V(110)/Y2O3(110) interface by r2SCAN+rVV10 with HSE06 band edges => n-type SBH 1.41 eV
Mg on BeTe(110) by r2SCAN with HSE06 band edges (remark: this method failed a lab check: a barrier's change between two contacts on one III–V crystal; this method failed a lab check: a barrier's change between two nitrides or other such compounds on Si or Ge) => n-type SBH 1.20 eV, p-type SBH 1.21 eV
C2/c Pd5B2(100) on F-43m BeTe(110) by r2SCAN+rVV10 with HSE06 band edges (remark: this method failed a lab check: a barrier's change between two metals on one substrate) => n-type SBH 1.53 eV, p-type SBH 0.856 eV
Cmcm TiSi2(021) on R-3c InF3(10-14) by r2SCAN+rVV10 with HSE06 band edges (remark: this method failed a lab check: a barrier's change between two metals on one substrate) => n-type SBH 0.892 eV, p-type SBH 5.55 eV
YAs/ZnTe(001) by r2SCAN with HSE06 band edges (remark: this method failed a lab check: a barrier's change between two contacts on one III–V crystal; this method failed a lab check: a barrier's change between two nitrides or other such compounds on Si or Ge) => n-type SBH 0.968 eV, p-type SBH 0.991 eV
Fm-3m Pt(110) on R-3m B6As(01-12) by r2SCAN+rVV10 with HSE06 band edges (remark: this method failed a lab check: a barrier's change between two metals on one substrate) => n-type SBH 1.91 eV, p-type SBH 1.48 eV
BaPd(010) on top of HfPdSn(100) by r2SCAN+rVV10 with HSE06 band edges (remark: this method failed a lab check: a barrier's change between two metals on one substrate) => n-type SBH 0.115 eV, p-type SBH 0.466 eV
TiSi2(010) (Cmcm) on top of ZnP2(001) by r2SCAN+rVV10 with HSE06 band edges (remark: this method failed a lab check: a barrier's change between two metals on one substrate) => n-type SBH 1.08 eV, p-type SBH 1.04 eV
amorphous Si2Ta2O9 on 4H-SiC by r2SCAN with hybrid band edges (remark: a learned potential made the glass; this method failed a lab check: barrier for electrons) => conduction-edge offset (Si2Ta2O9 relative to 4H-SiC) 1.04 eV
Fm-3m Ir(100) on Pbam PbZrO3(001) by r2SCAN+rVV10 with HSE06 band edges (remark: this method failed a lab check: a barrier's change between two metals on one substrate) => n-type SBH 1.77 eV, p-type SBH 1.77 eV
Mo3B2(100) on top of NaMgAs(001) by r2SCAN+rVV10 with HSE06 band edges (remark: this method failed a lab check: a barrier's change between two metals on one substrate) => n-type SBH 0.134 eV, p-type SBH 1.62 eV
Al(100) on top of Y2Si2O7(110) by r2SCAN+rVV10 with HSE06 band edges (remark: this method failed a lab check: a barrier's change between two metals on one substrate) => n-type SBH 1.62 eV, p-type SBH 4.99 eV